{"compound": "amorphous Ga2O3", "system": "O atom (bonded to 3 Ga; 2.86 Å from the defect) at interstitial H (charge -1; as H on metal; nearest metals Ga at 1.5 Å, Ga at 2.5 Å, Ga at 2.8 Å, Ga at 3.0 Å and Ga at 3.2 Å)", "method": "r2SCAN", "remark": "such values missed their lab check; a learned potential made the glass; usually not the lowest form at this charge; includes a lasting rearrangement of the glass", "quadrupole coupling C_Q of ¹⁷O [MHz]": 6.67, "field-gradient asymmetry η": 0.38}
{"compound": "parallel bilayer of H-WTe2 on GaS with its upper layer shifted 5/6 of the cell's long diagonal from AbbA AbA stacking", "system": "sites lettered from the bottom, anions in capitals, strained to a common lattice, AbbA BcB is at 1/3", "method": "r2SCAN+rVV10", "remark": "not checked against measurements", "energy relative to AbbA BcB stacking [meV per unit cell]": 34.87, "interlayer spacing between the facing atomic planes [Å]": 3.759, "electrostatic potential step (vacuum above minus below) [mV]": -11.7}
{"compound": "amorphous-phase La2Si2O7", "system": "one Kr atom, lowest-energy site in one cell, centered 2.49 Å from the nearest atom of the pristine glass, shortest contact Kr–O 2.70 Å", "method": "rev-vdW-DF2 on r2SCAN+rVV10 geometries", "remark": "not checked against measurements; a learned potential made the glass", "solution energy (from the free gas, negative if bound) [eV]": 1.24}
{"compound": "bare TiN(100) surface", "system": "surface Ti atom (bonded to 5 N, and to Al of the adsorbate; 0.2 Å below the adsorbate-free surface's top heavy atom) beside the adsorbed product of the step AlMe2(OiPr) → AlMe(OiPr)* + Me*, adsorbed at an areal density of 0.86/nm²", "method": "PBEsol ΔSCF on r2SCAN+rVV10 geometries", "remark": "its lab check passed, but had no case like this; the program warned about the relaxation's electronic state; its calibration, in a metal, may not carry over; the product may have lower forms", "core-level Ti 2p3/2 binding energy (from the Fermi level, calibrated to one measured line) [eV]": 454.40}
{"compound": "gaseous PMe2(NEtMe)", "system": "name: (ethylmethylamino)dimethylphosphine", "method": "G0W0@ωB97X-D3(BJ)//ωB97X-D3(BJ)", "binding energy of occupied level 13 (counted from the highest, with levels of like energy grouped) [eV]": 15.9, "binding energy of occupied level 14 (counted from the highest, with levels of like energy grouped) [eV]": 17.6, "binding energy of occupied level 15 (counted from the highest, with levels of like energy grouped) [eV]": 20.0}
{"compound": "nitrided SiO2 on the (0001) and (000-1) faces of 4H-SiC", "system": "O atom (bonded to 2 Si at 1.65 Å with an angle of 134°; 1.5 Å from the defect's centre; 0.9 Å into the amorphous SiO2 from the interface at the Si face (0001) of 4H-SiC) at an O vacancy with added H (charge 0; spin moment 1 μB; 1.6 Å into the amorphous SiO2 from the interface at the Si face (0001) of 4H-SiC) in a stack", "method": "HSE06", "remark": "one small model of the interface; a lower structure may be missing", "intrinsic-atomic-orbital (IAO) charge of O (ground state) [e]": -0.90}
{"compound": "amorphous solid W60Si15C25", "system": "melt-quench model", "method": "r2SCAN on PBEsol geometries", "remark": "a learned potential made the glass", "density of states at the Fermi level [states/(eV atom)]": 0.45}
{"compound": "a (111) superlattice of perovskite CaTiO3 and CaZrO3", "system": "2 and 2 cation planes in turn, stress-free", "method": "LDA", "remark": "not checked against measurements", "energy relative to 0.5 perovskite CaTiO3 + 0.5 perovskite CaZrO3 [meV per formula unit]": 75.7}